Computed values

amorphous InGaZnO₄ (a-InGaZnO₄), O atom (bonded to 1 In, 1 Ga and 2 Zn; 3.04 Å from the defect) at interstitial H (charge -1; as a hydroxyl; nearest metals Ga at 2.3 Å, Ga at 2.5 Å, Zn at 2.8 Å, In at 2.9 Å and In at 3.0 Å); DFT-r2SCAN (remark: not checked against measurements; a learned potential made the glass; it may ionize in a larger cell; metals trap two of the electrons, and in HSE06 such forms are almost never as stable as charge +1; includes a lasting rearrangement of the glass; without the cell's charged background, about 0.2 eV higher per unit of positive charge; with the core hole its sign may differ); O 1s XPS binding energy shift (initial-state approximation) referenced to the mean of all O sites in the defect-free film: 0.51 eV; initial-state O 1s core-level shift (CLS) from the same atom's binding energy in the pristine structure: 0.36 eV